DFT results

Sr4Cu2O7 (C2/m); r2SCAN+U; mean surface energy of the equilibrium shape: 0.74 J/m²; share of the equilibrium shape on its main form of face: 47 %; flatness of the equilibrium shape: 1.148; elongation of the equilibrium shape: 1.06; sphericity of the equilibrium shape: 0.83; formation energy of a 5 nm particle: -2.082 eV per atom
SrSiF6 (R-3m); r2SCAN; mean surface energy of the equilibrium shape: 0.39 J/m²; share of the equilibrium shape on its main form of face: 75 %; flatness of the equilibrium shape: 1; elongation of the equilibrium shape: 1.94; sphericity of the equilibrium shape: 0.85; formation energy of a 5 nm particle: -3.769 eV per atom
orthorhombic CuTe; rev-vdW-DF2; mean surface energy of the equilibrium shape: 0.33 J/m²; share of the equilibrium shape on its main form of face: 49 %; flatness of the equilibrium shape: 2.19; elongation of the equilibrium shape: 1.67; sphericity of the equilibrium shape: 0.77; formation energy of a 5 nm particle: 0.030 eV per atom
ThMn12-type TiBe12; r2SCAN; mean surface energy of the equilibrium shape: 2.501 J/m²; share of the equilibrium shape on its main form of face: 19 %; flatness of the equilibrium shape: 1.07; elongation of the equilibrium shape: 1; sphericity of the equilibrium shape: 0.98; formation energy of a 5 nm particle: 0.008 eV per atom
Ti3O5 (C2/m); PBEsol; mean surface energy of the equilibrium shape: 0.913 J/m²; share of the equilibrium shape on its main form of face: 36 %; flatness of the equilibrium shape: 1.07; elongation of the equilibrium shape: 1.1; sphericity of the equilibrium shape: 0.89; formation energy of a 5 nm particle: -2.975 eV per atom
Na2CuAs (Cmcm); PBEsol; mean surface energy of the equilibrium shape: 0.54 J/m²; share of the equilibrium shape on its main form of face: 39 %; flatness of the equilibrium shape: 1.27; elongation of the equilibrium shape: 1.62; sphericity of the equilibrium shape: 0.87; formation energy of a 5 nm particle: -0.241 eV per atom
SrZrO3 (Pnma); r2SCAN+rVV10; mean surface energy of the equilibrium shape: 1.50 J/m²; share of the equilibrium shape on its main form of face: 39 %; flatness of the equilibrium shape: 1; elongation of the equilibrium shape: 1.01; sphericity of the equilibrium shape: 0.941; formation energy of a 5 nm particle: -3.490 eV per atom
ordered BeTe0.5Se0.5 (P-4m2); r2SCAN+rVV10; mean surface energy of the equilibrium shape: 0.59 J/m²; share of the equilibrium shape on its main form of face: 69 %; flatness of the equilibrium shape: 1.02; elongation of the equilibrium shape: 1; sphericity of the equilibrium shape: 0.904; formation energy of a 5 nm particle: -0.565 eV per atom
CuNiS2 (R3m); r2SCAN+rVV10 (remark: with most of the surface rearranged); mean surface energy of the equilibrium shape: 0.71 J/m²; share of the equilibrium shape on its main form of face: 58 %; flatness of the equilibrium shape: 1; elongation of the equilibrium shape: 1.16; sphericity of the equilibrium shape: 0.92; formation energy of a 5 nm particle: -0.277 eV per atom
CoAsS (Pmn2_1); r2SCAN+rVV10; mean surface energy of the equilibrium shape: 1.418 J/m²
HfSnO4 (P2/c); r2SCAN+rVV10; mean surface energy of the equilibrium shape: 1.70 J/m²; share of the equilibrium shape on its main form of face: 28 %; flatness of the equilibrium shape: 1.067; elongation of the equilibrium shape: 1.06; sphericity of the equilibrium shape: 0.94; formation energy of a 5 nm particle: -2.713 eV per atom
La2Ni2Te (P6_3/mmc); r2SCAN+rVV10; mean surface energy of the equilibrium shape: 1.00 J/m²; flatness of the equilibrium shape: 1.063; elongation of the equilibrium shape: 1; sphericity of the equilibrium shape: 0.96; formation energy of a 5 nm particle: -0.672 eV per atom